compound; case; theory; remark; result
low-cristobalite SiO2 (101) facet terminated by single silanols at 4.9/nm²; "O atom (in C3H9O4Si; bonded to 2 O) of the adsorbed product of the step O-SiHMe(OEt)* + O3 → O-SiH(OEt)(OOOMe)* (earlier: SiHMe(OEt)2 binds at O-H and loses OEt as EtOH), coverage 0.61 per nm²"; r²SCAN on r²SCAN+rVV10 geometries; the product may have lower forms; atoms-in-molecules (AIM) charge on O in the ground state -0.07 e
(0001) face of hexagonal-phase La2O3 after hydroxylation, with OH at an areal density of 10.0 nm⁻²; "surface O atom (bonded to 3 La, and to W of the adsorbate; 0.7 Å below the adsorbate-free surface's top heavy atom) beside the adsorbed product of the step O-H* + WF6 → O-WF5* + HF, coverage 0.83 per nm²"; r²SCAN on r²SCAN+rVV10 geometries; "one of several forms of this termination; the surface is metastable, as it has a lower form; the product may have lower forms; a little less sure, as it converged slowly"; Bader charge on core-ionised O, counting the hole's positive charge -0.73 e
clean m-ZrO2(-111); O atom (bonded to C and Al, and to Zr of the surface) of intact adsorbed AlMe2(OiPr), coverage 0.75 per nm²; r²SCAN on r²SCAN+rVV10 geometries; -; "atoms-in-molecules (AIM) charge on O in the ground state -1.36 e; Bader charge on core-ionised O, counting the hole's positive charge -0.80 e; core-hole-induced increase in the adsorbate's Bader electron count (overestimates CT) 0.18"